We ran DFT (r2SCAN) on ZrNi2Be [Pnma] and found that its magnetic moment per atom is 0.00 Bohr magnetons per atom.
We ran DFT (r2SCAN) on CuBS2 [P-4m2] and found that its E_f is -0.35 eV per atom.
We ran DFT (r2SCAN) on Zr4FeAl2 [Cmmm] (remark: the magnetic order is undecided) and found that its magnetic moment per atom is 0.00 Bohr magnetons per atom.
When CsTl2BiBr6 [P2_1] is calculated with r2SCAN+rVV10, the D_calc is 5.53 g/cm³ and the cohesive energy per atom is 2.83 eV per atom.
When LaRu2Al2B [P4/mmm] is calculated with DFT (r2SCAN), the E_f is -0.68 eV per atom.
When TiCo2Ni [P4/mmm] is calculated with DFT (r2SCAN), the magnetic moment per atom is 0.45 Bohr magnetons per atom.
When CaCl2-type calcium bromide [Pnnm] is calculated with AFQMC on cohesion (against r2SCAN+rVV10), the cohesive energy correction ΔE_coh from AFQMC is -0.11 eV per atom.
We ran DFT (PBE) on Sc6NiSi2 [P-62m] and found that its magnetic moment per atom is 0.28 Bohr magnetons per atom.
When strontium hafnate [Pnma] is calculated with r2SCAN+rVV10, the average volume per atom is 13.5 Å³ per atom.
When Li2CaHfO4 [P2/c] is calculated with DFT (r2SCAN), the average volume per atom is 11.4 Å³ per atom.
When TiFeNi2 [P6_3/mmc] is calculated with DFT (r2SCAN), the largest local moment is 2.39 μB, the magnetisation μ0M is 0.47 T, the modulus of the electron spin polarization P(EF) is 89 % and the min(E_non-FM) − EFM is 13.7 meV per magnetic atom.
We ran DFT (PBE) on Zr2TiIn [P4/mmm] and found that its average volume per atom is 21.0 Å³ per atom.
When LaCoAs2 [P4/nmm] (without spin polarization) is calculated with DFT (r2SCAN), the modulus of rigidity is 42 GPa and the Young's modulus E is 111 GPa.
We ran PBEsol+DMFT at 600 K with a fixed double counting, paramagnetic on Y6Co6Ni16Zn [Fm-3m] (double counting: fixed, kelvin: 600) and found that its DMFT spectral gap in the paramagnetic state is 0.0 eV, its mass renormalisation factor within DMFT is 2.0, its Sommerfeld coefficient γ per formula unit from DMFT is 173.1 mJ/(mol K²), its maximum persistent local magnetic moment along one axis in the paramagnetic state (DMFT) is 0.9 μB and its largest DMFT instantaneous local moment m_inst along the spin quantisation axis is 1.60 μB.
We ran DFT (r2SCAN) on CsPbZrF7 [Cmcm] and found that its magnetic moment per atom is 0.00 Bohr magnetons per atom.
We ran DFT (r2SCAN) on Na2CoSe2 [Ibam] and found that its theoretical minimum direct energy gap is 1.46 eV.